According to TPSS, PdNiGeSi [Pmn21] (+1.5% (001) biaxial strain) has a density of states within about 0.2 eV of the Fermi level of 0.258 states/eV per atom, an energy relative to the unstrained cell of 4.416 meV/atom and a mean in-plane stress, positive in tension of 3.257 GPa.
At the PBE+D3(BJ) level, HfNbSe4 [P2/m] shows a density of states within about 0.2 eV of the Fermi level of 0.422 states/eV per atom.